First-principles data

## rock-salt MgO, H in an interstitial position neighboring a F substitutional on O (H_i–F_O), charge +1, spin 1/2, about C3v symmetry, nucleus: Mg with 6 O at 2.08 to 2.12 Å, 3.59 Å from the atom with the most spin, mean of 6 alike
DD-PBE0 on HSE06 geometries results
remark: this charge is never the stable one; the isotropic part lacks core polarization
isotropic hyperfine constant a(²⁵Mg): -0.60 MHz
axial component b of the ²⁵Mg hyperfine tensor (A∥ = A_iso + 2b): -0.18 MHz